{"compound": "α2-trititanium aluminide (0001)", "system": "4.6 Å film", "method": "DFT (PBE)", "electron work function [eV]": 4.28}
{"compound": "Na2Au2PbGe", "space_group": "Cm", "system": "(010) surface, 9.3 Å film", "method": "DFT (LDA)", "electron work function [eV]": 3.71}